Computed values

ZrNiAl in P$\bar{6}$2m, r2SCAN structure / r²SCAN / ballistic conductance per area (across the (0001) plane): 0.574 ×10¹⁵ S/m² / ballistic conductance per area (across the (10-10) plane): 0.120 ×10¹⁵ S/m² / ballistic conductance per area (across the (11-20) plane): 0.120 ×10¹⁵ S/m² / ballistic conductance per area (across the (10-11) plane): 0.499 ×10¹⁵ S/m²
Ca2MgPd2 in Immm / TASK (remark: not checked against measurements) / ballistic conductance per area (across the (111) plane): 0.559 ×10¹⁵ S/m² / ballistic conductance per area (mean over all planes): 0.529 ×10¹⁵ S/m²
LiTi$_{3}$S$_{6}$ in P$\bar{3}$m1, r2SCAN structure / r²SCAN (remark: without dispersion, so weakly bound layers or chains may lie too far apart) / ballistic conductance per area (across the (0001) plane): 0.0428 ×10¹⁵ S/m² / ballistic conductance per area (across the (10-10) plane): 0.310 ×10¹⁵ S/m² / ballistic conductance per area (across the (11-20) plane): 0.312 ×10¹⁵ S/m² / ballistic conductance per area (across the (10-11) plane): 0.305 ×10¹⁵ S/m²
LaIrIn2 in Cmcm, r2SCAN structure, axes a < c < b / HSE / ballistic conductance per area (across the (001) plane): 0.418 ×10¹⁵ S/m² / ballistic conductance per area (across the (100) plane): 0.378 ×10¹⁵ S/m² / ballistic conductance per area (across the (010) plane): 0.350 ×10¹⁵ S/m² / ballistic conductance per area (across the (110) plane): 0.380 ×10¹⁵ S/m² / ballistic conductance per area (across the (101) plane): 0.395 ×10¹⁵ S/m² / ballistic conductance per area (across the (011) plane): 0.415 ×10¹⁵ S/m²
Nb$_{2}$B$_{3}$ in Cmcm, r2SCAN structure, axes c < a < b / r²SCAN / ballistic conductance per area (across the (111) plane): 0.731 ×10¹⁵ S/m²
BaPtGe3 in I4mm, r2SCAN structure / HSE / ballistic conductance per area (across the (001) plane): 0.342 ×10¹⁵ S/m² / ballistic conductance per area (across the (100) plane): 0.441 ×10¹⁵ S/m² / ballistic conductance per area (across the (110) plane): 0.436 ×10¹⁵ S/m² / ballistic conductance per area (across the (101) plane): 0.433 ×10¹⁵ S/m² / ballistic conductance per area (across the (111) plane): 0.433 ×10¹⁵ S/m²
Pt$_{3}$Sb in I4/mmm, r2SCAN structure / HSE / ballistic conductance per area (across the (001) plane): 0.0603 ×10¹⁵ S/m² / ballistic conductance per area (across the (100) plane): 0.166 ×10¹⁵ S/m² / ballistic conductance per area (across the (110) plane): 0.170 ×10¹⁵ S/m² / ballistic conductance per area (across the (101) plane): 0.163 ×10¹⁵ S/m² / ballistic conductance per area (across the (111) plane): 0.168 ×10¹⁵ S/m²
La$_{3}$Ni$_{3}$Zn in Cmcm, r2SCAN structure, axes a < b < c / GGA-PBEsol / ballistic conductance per area (across the (001) plane): 0.357 ×10¹⁵ S/m² / ballistic conductance per area (across the (100) plane): 0.444 ×10¹⁵ S/m² / ballistic conductance per area (across the (010) plane): 0.302 ×10¹⁵ S/m² / ballistic conductance per area (across the (110) plane): 0.428 ×10¹⁵ S/m² / ballistic conductance per area (across the (101) plane): 0.443 ×10¹⁵ S/m² / ballistic conductance per area (across the (011) plane): 0.342 ×10¹⁵ S/m²
InTaS$_{2}$ in P$\bar{6}$m2, r2SCAN structure / GGA-PBEsol / ballistic conductance per area (across the (0001) plane): 0.220 ×10¹⁵ S/m² / ballistic conductance per area (across the (10-10) plane): 0.360 ×10¹⁵ S/m² / ballistic conductance per area (across the (11-20) plane): 0.357 ×10¹⁵ S/m² / ballistic conductance per area (across the (10-11) plane): 0.364 ×10¹⁵ S/m²
WBe$_{12}$ in I4/mmm, r2SCAN structure / GGA-PBEsol / ballistic conductance per area (across the (001) plane): 0.413 ×10¹⁵ S/m² / ballistic conductance per area (across the (100) plane): 0.281 ×10¹⁵ S/m² / ballistic conductance per area (across the (110) plane): 0.293 ×10¹⁵ S/m² / ballistic conductance per area (across the (101) plane): 0.383 ×10¹⁵ S/m² / ballistic conductance per area (across the (111) plane): 0.366 ×10¹⁵ S/m²
PdAsS in P2$_{1}$3, r2SCAN structure / r²SCAN / ballistic conductance per area (across the (001) plane): 0.331 ×10¹⁵ S/m² / ballistic conductance per area (across the (110) plane): 0.346 ×10¹⁵ S/m² / ballistic conductance per area (across the (111) plane): 0.363 ×10¹⁵ S/m²
LuAuSi in P$\bar{6}$m2, r2SCAN structure / r²SCAN / ballistic conductance per area (across the (0001) plane): 0.0954 ×10¹⁵ S/m² / ballistic conductance per area (across the (10-10) plane): 0.109 ×10¹⁵ S/m² / ballistic conductance per area (across the (11-20) plane): 0.109 ×10¹⁵ S/m² / ballistic conductance per area (across the (10-11) plane): 0.113 ×10¹⁵ S/m²
PdIn in Pm-3m / TASK (remark: not checked against measurements) / ballistic conductance per area (across the (001) plane): 0.836 ×10¹⁵ S/m² / ballistic conductance per area (across the (110) plane): 0.820 ×10¹⁵ S/m² / ballistic conductance per area (across the (111) plane): 0.852 ×10¹⁵ S/m² / ballistic conductance per area (mean over all planes): 0.832 ×10¹⁵ S/m²
beta-WB, r2SCAN structure, axes c < a < b / HSE / ballistic conductance per area (across the (001) plane): 1.23 ×10¹⁵ S/m² / ballistic conductance per area (across the (100) plane): 0.878 ×10¹⁵ S/m² / ballistic conductance per area (across the (010) plane): 0.947 ×10¹⁵ S/m² / ballistic conductance per area (across the (110) plane): 0.900 ×10¹⁵ S/m² / ballistic conductance per area (across the (101) plane): 1.03 ×10¹⁵ S/m² / ballistic conductance per area (across the (011) plane): 1.19 ×10¹⁵ S/m²
CaAu$_{4}$Cd$_{2}$ in I4/mmm, r2SCAN structure / GGA-PBEsol / ballistic conductance per area (across the (001) plane): 0.463 ×10¹⁵ S/m² / ballistic conductance per area (across the (100) plane): 0.504 ×10¹⁵ S/m² / ballistic conductance per area (across the (110) plane): 0.490 ×10¹⁵ S/m² / ballistic conductance per area (across the (101) plane): 0.474 ×10¹⁵ S/m² / ballistic conductance per area (across the (111) plane): 0.482 ×10¹⁵ S/m²
Y$_{5}$Ir$_{3}$ in P6$_{3}$/mcm, r2SCAN structure / LAK (remark: the structure isn't fully relaxed) / ballistic conductance per area (across the (0001) plane): 0.272 ×10¹⁵ S/m² / ballistic conductance per area (across the (10-10) plane): 0.212 ×10¹⁵ S/m² / ballistic conductance per area (across the (11-20) plane): 0.212 ×10¹⁵ S/m² / ballistic conductance per area (across the (10-11) plane): 0.253 ×10¹⁵ S/m²
MgNiGe in Pnma / TASK (remark: not checked against measurements) / ballistic conductance per area (across the (001) plane): 0.496 ×10¹⁵ S/m² / ballistic conductance per area (across the (100) plane): 0.381 ×10¹⁵ S/m² / ballistic conductance per area (across the (010) plane): 0.668 ×10¹⁵ S/m² / ballistic conductance per area (across the (110) plane): 0.601 ×10¹⁵ S/m² / ballistic conductance per area (across the (101) plane): 0.456 ×10¹⁵ S/m² / ballistic conductance per area (across the (011) plane): 0.648 ×10¹⁵ S/m²
Pt2Mo-type VNi$_{2}$ in Immm, r2SCAN structure, axes a < b < c / HSE / ballistic conductance per area (across the (111) plane): 1.35 ×10¹⁵ S/m²
NbRhP in Pnma, r2SCAN structure, axes b < a < c / GGA-PBEsol / ballistic conductance per area (across the (001) plane): 0.432 ×10¹⁵ S/m² / ballistic conductance per area (across the (100) plane): 0.452 ×10¹⁵ S/m² / ballistic conductance per area (across the (010) plane): 0.523 ×10¹⁵ S/m² / ballistic conductance per area (across the (110) plane): 0.501 ×10¹⁵ S/m² / ballistic conductance per area (across the (101) plane): 0.440 ×10¹⁵ S/m² / ballistic conductance per area (across the (011) plane): 0.504 ×10¹⁵ S/m²
Ni3Sb in Pmmn, r2SCAN structure, axes a < c < b / GGA-PBEsol / ballistic conductance per area (across the (111) plane): 0.890 ×10¹⁵ S/m²
La$_{4}$C$_{2}$Br$_{5}$ in Immm, r2SCAN structure, axes a < b < c / HSE (remark: without dispersion, so weakly bound layers or chains may lie too far apart) / ballistic conductance per area (across the (001) plane): 0.0110 ×10¹⁵ S/m² / ballistic conductance per area (across the (100) plane): 0.194 ×10¹⁵ S/m² / ballistic conductance per area (across the (010) plane): 0.0497 ×10¹⁵ S/m² / ballistic conductance per area (across the (110) plane): 0.175 ×10¹⁵ S/m² / ballistic conductance per area (across the (101) plane): 0.190 ×10¹⁵ S/m² / ballistic conductance per area (across the (011) plane): 0.0454 ×10¹⁵ S/m²
Ni$_{3}$Sn in Pmmn, with the a axis shorter than b / r²SCAN (remark: not checked against measurements) / ballistic conductance per area (across the (111) plane): 0.750 ×10¹⁵ S/m² / ballistic conductance per area (mean over all planes): 0.738 ×10¹⁵ S/m²
D011 Al$_{3}$Ni / r²SCAN (remark: not checked against measurements) / ballistic conductance per area (across the (111) plane): 0.487 ×10¹⁵ S/m² / ballistic conductance per area (mean over all planes): 0.493 ×10¹⁵ S/m²
Y$_{3}$Ru in Pnma, r2SCAN structure, axes c < a < b / HSE / ballistic conductance per area (across the (111) plane): 0.203 ×10¹⁵ S/m²